First-principles data

We ran r2SCAN+rVV10 on LaInO (space group P4/nmm) (partner: Al(111)) and found that its interfacial adhesion work W_adh with Al(111) at the r²SCAN+rVV10 level is 1.91 J/m2 and its ratio of work of adhesion to work of cohesion for the interface with Al(111) (DFT, r2SCAN+rVV10) is 0.873. We ran r2SCAN+rVV10 on monoclinic BaMg3Ge2 (space group C2/m) and found that its interfacial adhesion work W_adh with Al(111) at the r²SCAN+rVV10 level is 1.32 J/m2. We ran r2SCAN+rVV10 on cubic Hf3SiO8 (space group P-43m) and found that its interfacial adhesion work W_adh with Al(111) at the r²SCAN+rVV10 level is 1.36 J/m2 and its ratio of work of adhesion to work of cohesion for the interface with Al(111) (DFT, r2SCAN+rVV10) is 0.62.